Computed values

r²SCAN+rVV10 run on ferroelectric orthorhombic (Pca2_1) Hf0.5Zr0.5O2(001) sandwiched between RuAl(110) electrodes under short-circuit conditions, 8 cation planes thick, ordered alloy, CsCl-type RuAl strained to fit the film, abrupt single-domain model, polarization counted from cubic fluorite, polarized from bottom to top, with one O vacancy in the outermost layer at the bottom interface, one per 79 Å², neutral cell (remark: not checked against measurements) finished: vacancy formation energy (relative to O2 at 0 K, uncorrected) = 3.94 eV, number of electrons that the defect gives the bottom electrode's own atoms (Bader) = 1.1, number of electrons that the defect gives the top electrode's own atoms (Bader) = 0.00
CCSD(T)//ωB97X-D3(BJ) run on gaseous GaHBr2, name: dibromohydridogallium (remark: not checked against measurements) finished: adiabatic ionization energy = 10.25 eV, vertical electron affinity = 0.27 eV, adiabatic electron affinity = 1.38 eV, anion vertical detachment energy = 2.53 eV
rev-vdW-DF2 run on surface-bound SiBrI2 on silicon-terminated tetragonal MoSi2(112) finished: shortest bond from adsorbate Si to surface Si = 2.35 Å, Br-Si bond length within the adsorbate = 2.25 Å, Si-I bond length within the adsorbate = 2.49 Å
PBEsol on r²SCAN geometries run on single Ga impurity atom in H-free SiOC glass with 9% C, q = +2, E_F = E_g/2 above the VBM, average of the lowest-energy sites of all cells (remark: not checked against measurements; the glass is a bond-switching model; charge or spin leaves the guest in some cells) finished: solution energy (against bulk Ga) = 3.31 eV, solution energy (against a free Ga atom) = 0.24 eV
transition-state theory on PBE0-D3(BJ) run on gas-phase reaction MoBr5 + NH3 → MoBr4(NH2) + HBr (remark: not checked against measurements; the barrier from the reactants' complex may be much higher) finished: log10 of the rate per molecule in s⁻¹ under 100 Pa of the co-reactant (200 °C) = -1.1, log10 of the rate per molecule in s⁻¹ under 100 Pa of the co-reactant (300 °C) = -0.6, log10 of the rate per molecule in s⁻¹ under 100 Pa of the co-reactant (400 °C) = -0.2
transition-state theory on optB88-vdW//r²SCAN+rVV10 run on OH-terminated hexagonal La2O3(0001) at a coverage of 10.0 OH nm⁻², reaction O-H* + SiMe3(NMe2) → O-SiMe3* + HNMe2 (SiMe3(NMe2) = (dimethylamino)trimethylsilane), at a gas pressure of 10 Pa, in a 1.20 nm² simulation cell (remark: not checked against measurements; the slab has a lower form; the surface has many forms, and lower ones may exist) finished: Arrhenius activation energy of desorption of the gaseous product (250 °C) = 0.62 eV, log10 of the rate constant of desorption of the gaseous product in s⁻¹ (250 °C) = 10.3
r2SCAN meta-GGA run on amorphous mixed oxide of indium, gallium and zinc in the atomic proportions 5:1:6, O atom (bonded to 1 In and 3 Zn; 3.80 Å from the defect) at an O vacancy (charge 0; the missing O was bonded to 1 In, 1 Ga and 2 Zn; nearest metals Ga at 1.5 Å, In at 2.0 Å, Zn at 2.1 Å, Zn at 2.8 Å and Zn at 2.9 Å) (remark: such values missed their lab check; a learned potential made the glass) finished: quadrupole coupling C_Q of ¹⁷O = -4.70 MHz, field-gradient asymmetry η = 0.63
HSE06-D3(BJ)//r²SCAN+rVV10 run on otherwise H-covered Ge(001)-2×1, reaction SiH4(g) → SiH3* + H* (dissociative adsorption; SiH3 goes to the Ge atom and H to the Sn atom) at the two atoms of one dimer (bare Ge and bare Sn), 2.56 nm² cell (remark: r2SCAN+rVV10 missed its lab check on barriers) finished: activation barrier (from the adsorbed state) = 1.52 eV, transition-state energy (relative to the separated reactants) = 1.12 eV, reverse barrier = 2.56 eV, overall barrier (largest rise from any state to a later one) = 1.52 eV
ωB97M(2)//PBE0-D3(BJ) run on the gas-phase reaction W(NEt2)6 → W(NHEt)(NEt2)5 + C2H4 (remark: not checked against measurements) finished: activation enthalpy at 298 K (one step) = 276.5 kJ/mol
HSE06 on r²SCAN geometries run on amorphous mixed oxide of indium, gallium and zinc in the atomic proportions 2:1:2, Ga atom (bonded to 5 O; 3.49 Å from the defect) at an O vacancy holding two H (charge +2; as one H on metal and a hydroxyl; the missing O was bonded to 2 In, 1 Ga and 1 Zn; nearest metals Zn at 1.9 Å, In at 2.2 Å, Ga at 2.4 Å, In at 2.6 Å and Zn at 3.2 Å) (remark: such values missed their lab check; a learned potential made the glass; the sign means little, as η is near 1) finished: quadrupole coupling C_Q of ⁷¹Ga = 25.9 MHz
RPBE//rev-vdW-DF2 run on elementary step CH3CH2C(O)CHCHCHC* + O* → CH3CH2C(O)CHCCHC* + OH* on Ru(0001) (remark: not checked against measurements) finished: reaction energy (each species adsorbed separately) = 0.49 eV
r2SCAN meta-GGA run on amorphous In-Ga-Zn oxide (In:Ga:Zn = 4:1:1), O atom (bonded to 2 In and 1 Ga; 3.58 Å from the defect) at an O vacancy (charge +2; the missing O was bonded to 3 In and 1 Ga; nearest metals In at 2.2 Å, In at 2.4 Å, Ga at 2.6 Å, In at 2.8 Å and In at 3.8 Å) (remark: not checked against measurements; a learned potential made the glass; without the cell's charged background, about 0.2 eV higher per unit of positive charge; with the core hole its sign may differ) finished: initial-state O 1s binding-energy shift (relative to its element's mean in the defect-free film) = -0.18 eV, initial-state O 1s binding-energy shift (relative to the same atom without the defect) = -0.03 eV
HSE06 ΔSCF on r²SCAN+rVV10 geometries run on amorphous Al2O3 with 7.2 OH per nm², surface O atom (bonded to H and 2 Al; donating an H bond to O; 2.6 Å below the adsorbate-free surface's top heavy atom) beside intact adsorbed ZrCl4, coverage 0.90 per nm² (remark: its lab check passed, but had no case like this; one small patch, and a learned potential made the glass; the surface is metastable, as it has a lower form; a bond of the surface opens) finished: core-level O 1s binding energy (from the vacuum level of the adsorbate-free surface, calibrated to one measured line) = 537.87 eV, core-level O 1s binding-energy shift (relative to the substrate's own line) = 1.88 eV
scalar-relativistic Hartree-Fock run on isolated neutral Be–Ta atom pair, vs. E_cm, classical scattering on the repulsive part of V(r), lowest state found (remark: not checked against measurements) finished: momentum-transfer cross section (at 100 eV) = 2.40 Å², momentum-transfer cross section (at 300 eV) = 1.33 Å², momentum-transfer cross section (at 1000 eV) = 0.617 Å², momentum-transfer cross section (at 3000 eV) = 0.271 Å²
rev-vdW-DF2//r²SCAN+rVV10 run on amorphous SiO2 with 4.1 OH per 100 Å² of surface, inhibitor layer of octylphosphonic acid (bound by OctPO3H2 + OH* → PC8H18O3* + H2O), simulation cell cross-section 1.45 nm² (remark: r2SCAN+rVV10 missed its lab check on layers' densities and losses; one patch of a glass that a learned potential made; the slab has a lower form) finished: reaction energy per added molecule (from 0 to 0.7 per nm²) = -1.11 eV, reaction energy per added molecule (from 0.7 to 1.4 per nm²) = -0.79 eV, reaction energy per added molecule (from 1.4 to 2.1 per nm²) = -0.62 eV, reaction energy per added molecule (from 2.1 to 2.8 per nm²) = -0.94 eV, reaction energy per added molecule (from 2.8 to 3.4 per nm²) = -0.25 eV, reaction energy per added molecule (from 3.4 to 4.1 per nm²) = -0.72 eV
r²SCAN ΔSCF on HSE06 geometries run on all-amorphous HfO2-on-InGaZnO4 stack, In atom (bonded to 5 O at 2.07 to 2.28 Å; 5.5 Å into the amorphous InGaZnO4 from the interface) in a stack (remark: atoms' shifts narrowly missed their lab check; one small model of the interface) finished: core-level In 3d binding-energy shift (relative to the mean line inside the amorphous InGaZnO4) = 0.05 eV
r²SCAN+rVV10 run on adsorbate-free β-Si3N4(0001), etch step CF4(g) → CF2 (on 1 N) + 2 F (each on 1 Si) (CF4 breaking its C-F bond), 1.50 nm^2 surface supercell (remark: not checked against measurements; the surface is metastable, as it has a lower form) finished: adsorption energy before reaction (negative if bound) = -0.42 eV, reaction energy (from the separated reactants to the product) = -5.00 eV
scalar-relativistic r²SCAN run on isolated neutral Ar–Nb atom pair, lowest electronic state found, positive when Nb carries the partial positive charge finished: dipole moment (0.6 Å apart) = 0.10 D, dipole moment (0.7 Å apart) = 2.76 D, dipole moment (0.8 Å apart) = 1.03 D, dipole moment (0.9 Å apart) = 1.92 D, dipole moment (1 Å apart) = 0.89 D, dipole moment (1.1 Å apart) = 0.14 D
r²SCAN-D4//ωB97X-D3(BJ) run on the gas-phase dissociative electron attachment e⁻ + Hf(NHMe)(OMe)3 → Hf(OMe)3 + NHMe⁻ (remark: not checked against measurements) finished: thermochemical threshold energy at 0 K = 3.66 eV
BEEF-vdW on rescaled rev-vdW-DF2 geometries run on Sn in place of one Ta atom 4.6 Å below the Ta(110) surface (remark: the same calculation in rev-vdW-DF2 missed its lab check on pure metals) finished: substitution energy (Sn taken from solid α-Sn, Ta returned to solid Ta) = -0.06 eV
DFT-LDA run on 5L-MoS2 in the AbA/BaB/AcA/BaB/AbA stacking configuration, site order: bottom to top, uppercase = anion (remark: not checked against measurements) finished: lattice constant (fixed at the lone layer's) = 3.120 Å, electrostatic potential step (vacuum above minus below) = 0.0 mV, out-of-plane 2D polarization (positive upward) = 0.000 pC/m
r²SCAN+rVV10 run on a single Ru adatom on W(110) with Pt in a quarter of its top layer (remark: the added element's arrangement is assumed) finished: energy change on exchange with a surface atom = -0.344 eV
RPBE//rev-vdW-DF2 run on the reaction TiCl4* + AlH3* → AlH3Cl* + TiCl3* on Al-terminated Al3Ti(110) (remark: this method puts whole depositions too far uphill) finished: reaction energy (each species adsorbed separately) = 0.14 eV
HSE06 hybrid DFT run on W on S's site in free-standing monolayer 2H-WS2 (remark: such values missed their lab check) finished: transition level above valence band (+1/0) = 0.81 eV, transition level below conduction band (+1/0) = 1.55 eV, transition level relative to the vacuum level (+1/0) = -5.30 eV, transition level above valence band (0/-1) = 1.96 eV, transition level below conduction band (0/-1) = 0.40 eV, transition level relative to the vacuum level (0/-1) = -4.15 eV
PBEsol on rescaled r²SCAN geometries run on platinum monosilicide in Pnma, orthorhombic, free-standing [010] NW (diameter 0.86 nm), modeled as a periodic Pt7Si7 cell of 14 atoms (remark: this method missed its lab check on elements' work functions; partly reconstructed from the ideal cut) finished: work function = 4.79 eV
ωB97M-V//ωB97X-D3(BJ) run on dissociative electron attachment to gas-phase RuO3F yielding O⁻ and RuO2F (remark: not checked against measurements; unsure, as CCSD(T) disagrees) finished: thermochemical threshold energy at 0 K = 1.39 eV
r²SCAN+rVV10 run on W/W(1 ML)/Mo(110) with the overlayer pseudomorphic, single adatom (remark: the added element's arrangement is assumed) finished: distance to the nearest W atom (at the easiest hop's saddle) = 2.39 Å, height above the clean surface's outermost atom (at the easiest hop's saddle) = 1.87 Å, Bader charge (at the easiest hop's saddle) = -0.14 e, magnitude of its Hirshfeld spin moment (at the easiest hop's saddle) = 0.00 μB
HSE06 ΔSCF on r²SCAN+rVV10 geometries run on uncovered (111) face of In2O3 in its bixbyite form, C atom (in C2H5S; bonded to 3 H and C) of reacted EtSH (split into C2H5S (on In) and H (on O)), 0.56 nm⁻² coverage (remark: its lab check passed, but had no case like this; other products may be lower) finished: core-level C 1s binding energy (from the vacuum level of the adsorbate-free surface, calibrated to one measured line) = 290.10 eV
HISS + one-dimensional multiphonon theory with HSE06 coupling run on monoclinic hafnium dioxide, phosphorus at the hafnium position, N↑ − N↓ equivalent to 0 μB at q = +1 and 1 μB at q = 0, higher-lying local minimum at q = 0 (remark: one charge is never the lowest (negative U); from an extrapolated curve; near or past the s-wave limit, so it only shows fast capture; such values missed their lab check badly, and real capture can be far faster) finished: direct multiphonon capture cross-section at 300 K (electron capture at charge +1) = 1.4e-13 cm²
transition-state theory with Eckart tunneling on PBE0-D3(BJ)//ωB97X-D3(BJ) run on protolytic elimination of CH3CHCH2 from Rh(CH2CHCH2)(CO)2 + CH3OH to form Rh(CH3O)(CO)2 in the gas phase (remark: the same calculation in ωB97M-V missed its lab check on rates) finished: log10 of the rate constant in cm³ molecule⁻¹ s⁻¹ (100 °C, high-pressure limit) = -22.7, log10 of the rate constant in cm³ molecule⁻¹ s⁻¹ (200 °C, high-pressure limit) = -20.1, log10 of the rate constant in cm³ molecule⁻¹ s⁻¹ (300 °C, high-pressure limit) = -19.0, log10 of the rate constant in cm³ molecule⁻¹ s⁻¹ (400 °C, high-pressure limit) = -18.3
HSE06-D3(BJ)//r²SCAN+rVV10 with a ωB97M-V cluster correction run on H-terminated Ge(110) (one H per surface Ge atom), etch step (*Ge)(*GeH)2GeF + HF(g) + H2O(g) → (*Ge)(*GeH)GeF2 + *GeH2 + H2O(g) (HF breaking the Ge-Ge chain bond, with H2O as the proton's relay), supercell cross-section 1.36 nm² (remark: not checked against measurements) finished: co-adsorption energy of both molecules before reaction (negative if bound) = -0.88 eV, reaction energy (from the separated reactants to the separated products) = 0.48 eV, reaction energy (from the separated reactants to the adsorbed products, before desorption) = 0.20 eV, desorption energy of the gaseous product = 0.28 eV
B2GP-PLYP-D3(BJ)//ωB97X-D3(BJ) run on gaseous CHFClI, name: chlorofluoroiodomethane (remark: not checked against measurements; not a one-electron transition, so may not be a spectrum's first strong band) finished: anion vertical detachment energy (the anion is in loosely held pieces) = 3.36 eV